Compound	Symmetry	Functional	Remark	Energy relative to the composition-weighted average of CaFAt and CaClAt in their P4/nmm forms [meV/atom]
Ca₄Cl₃FAt₄	No. 121	r2SCAN+D3(BJ)	doubtful: the cell and its end members may not have kept one structure	47.06
Ca₂ClFAt₂	No. 115	PET-MAD-S 1.6+D3(BJ) (machine-learned potential)	doubtful: the cell and its end members may not have kept one structure	104.2